- Mn2CaO4 (space group P2_1/c): r2SCAN+U calculated band gap 2.17 eV
- Nd2GeI2 (space group P-3m1): HSE06+D3 (remark: 4f levels left out) calculated band gap 0.28 eV
- rocksalt SnTe (space group Fm-3m): HSE06 calculated band gap 0.17 eV; vs measured: band gap = 0.3 eV (0 K)
- InBiBa2Se5 (space group Cmc2_1): HSE06 calculated band gap 1.81 eV; vs measured: band gap = 1.4 eV
- Sc2Si2O7 (space group P2_1/c): HSE06 calculated band gap 6.67 eV
- Nd3CuGeS7 (space group P63): an optimally tuned hybrid (remark: 4f levels left out) calculated band gap 2.91 eV
- double perovskite OsYSr2O6: r2SCAN calculated band gap 0.97 eV
- Ruddlesden–Popper Ru2Sr3O7 (space group I4/mmm): r2SCAN calculated band gap 0.00 eV
- PtMgF6 (space group R-3): DD-RSH-CAM with spin-orbit coupling calculated band gap 8.30 eV
- NaAgAs (space group Imm2): r2SCAN calculated band gap 0.00 eV
- Lu2SiI2 (space group R-3m): G0W0 with spin-orbit coupling calculated band gap 0.59 eV
- Pb4AuRb3 (space group Pmmn): HSE06 calculated band gap 0.67 eV
- TaCu3Te3S (space group R3m): DD-r2SCANH with spin-orbit coupling calculated band gap 1.74 eV
- CdSr3O4 (space group Pm-3m): DD-r2SCANH with spin-orbit coupling calculated band gap 2.78 eV
- Ge2WO5 (space group P2_1/c): r2SCAN calculated band gap 2.64 eV
- Pb3SnTe4 (space group Cmmm): r2SCANh calculated band gap 0.93 eV
- CaGeTe2 (space group Pm): HSE06 calculated band gap 1.32 eV
- ordered Sr0.25Ca0.75O (space group R-3m): r2SCAN calculated band gap 3.98 eV
- triclinic Mg2B2O5: an optimally tuned hybrid calculated band gap 9.21 eV
- Zn3Sr2O5 (space group Immm): HSE06 calculated band gap 2.01 eV
- Y5Sb4Te (space group Immm): r2SCAN+rVV10 calculated band gap 0.00 eV
- ZrO2 (space group C2/m): G0W0 with spin-orbit coupling calculated band gap 6.74 eV; vs measured: ZrO2 (phase not stated): band gap = 5.8 eV
- Sn2BeMgP4 (space group I-4): DD-r2SCANH with spin-orbit coupling calculated band gap 1.98 eV
- Ba4BiSbO (space group I4mm): HSE06 calculated band gap 1.12 eV
- pyrite PtN2: HSE06 calculated band gap 2.46 eV
- InGeTe3 (space group R-3): G0W0 with spin-orbit coupling calculated band gap 1.06 eV
- Cr2LaSi2C (space group P4/mmm): r2SCAN calculated band gap 0.00 eV
- Ca4MnTe5 (space group I-4): HSE06 calculated band gap 3.29 eV
- Zn2Al4Si5O18 (space group Cccm): HSE06 calculated band gap 6.36 eV
- ordered Mg0.5Cd0.5S (space group I-42d): HSEsol calculated band gap 3.17 eV
- Sn7Ti3O20 (space group Cmmm): HSE06 calculated band gap 3.23 eV
- IrFe5 (space group Cmmm): r2SCAN calculated band gap 0.00 eV